r²SCAN predicts that H at the coincidence interface of Mo(110) with N-terminated TiN(111) (one solute atom per 0.98 nm², matched at 14:13 surface cells, rotated by 0.8°, TiN strained by 0.2% and -2.7%) (remark: this method missed its lab check; an idealized interface, with no sites tried inside the TiN; the fracture surfaces are metastable) has a Rice-Wang change in the work of separation per solute atom (negative if embrittling) (solute on the TiN fracture surface) of -1.31 eV and a change in the work of separation per area (solute on the TiN fracture surface) of -0.21 J/m². a collision-limit estimate on ωB97M(2)//PBE0-D3(BJ) predicts that the gas-phase reaction GaMeF2 → GaMeF + F (remark: not checked against measurements) has a log10 of an upper bound on the high-pressure rate constant in s⁻¹ (200 °C) of -41.8, a log10 of an upper bound on the high-pressure rate constant in s⁻¹ (300 °C) of -31.5 and a log10 of an upper bound on the high-pressure rate constant in s⁻¹ (400 °C) of -24.3. PBE0-D3(BJ) gives the gas-phase reaction SiFCl3 → SiCl3 + F a bond dissociation enthalpy at 298 K of 614.3 kJ/mol and a reaction entropy at 298 K and 1 bar of 147 J/(mol K). DD-r2SCAN predicts that technetium incorporated on the hafnium sublattice in monoclinic hafnia (spin state with total moment 1 μB for defect charge +2 and 2 μB for defect charge +1) (remark: such values missed their lab check) has an emission width at 0 K (electron capture at charge +2) of 0.53 eV. r2SCAN+rVV10 gives the band of the umbrella of SiH3 bonded to Si (one mode per cell) at the reacting site after the step Si2H6(g) → Si2H5* + H* (at neighbouring atoms of two dimers in one row (bare Si and bare Ge)) on silicon (001) (clean, 2x1 reconstruction) (cell covering 2.4 square nanometres) (remark: the product may have lower forms) a harmonic wavenumber of 852 cm-1 and a harmonic wavenumber with D in place of H of 632 cm-1. r²SCAN predicts that an O atom (bonded to 2 Ga and 1 Zn; 2.46 Å from the defect) at an O vacancy holding one H (charge -1; as H on metal; the missing O was bonded to 2 In and 1 Ga; nearest metals In at 1.4 Å, In at 2.1 Å, Ga at 2.7 Å, Ga at 3.2 Å and Zn at 3.2 Å) in low-density amorphous InGaZnO₄ (5.53 g/cm³) (remark: not checked against measurements; a learned potential made the glass; it may ionize in a larger cell; metals trap two of the electrons, and in HSE06 such forms are almost never as stable as charge +1; without the cell's charged background, about 0.2 eV higher per unit of positive charge; with the core hole its sign may differ) has an initial-state O 1s binding-energy shift (relative to its element's mean in the defect-free film) of -0.53 eV and an initial-state O 1s binding-energy shift (relative to the same atom without the defect) of -0.04 eV. r2SCAN ΔSCF on r2SCAN+rVV10 geometries predicts that a surface Zn atom (bonded to 3 O, and to Cl of the adsorbate; 1.4 Å below the adsorbate-free surface's top heavy atom) beside intact adsorbed MoO2Cl2 on hydroxylated wurtzite ZnO(0001), with 5.6 bridging OH per nm² (coverage 0.92 per nm²) (remark: its lab check passed, but had no case like this; the slab has an unscreened polarization field; partly dissociated, with a bond stretched by over 18%; the slab's own field lowers the top's lines by roughly 0.2 eV against the substrate's; its calibration, in a metal, may not carry over; a bond of the surface opens) has a core-level Zn 2p3/2 binding energy (from the vacuum level of the adsorbate-free surface, calibrated to one measured line) of 1024.78 eV. r2SCAN+rVV10 on rescaled rev-vdW-DF2 geometries gives Ru in place of one Si atom 1.4 Å below the Si-terminated NiSi2(111) surface (remark: the same calculation in rev-vdW-DF2 missed its lab check on pure metals) a substitution energy (Ru taken from solid Ru, Si returned to solid Si) of 0.84 eV and a segregation energy (from the like site 4.6 Å deep, negative if this site is favored) of 0.57 eV.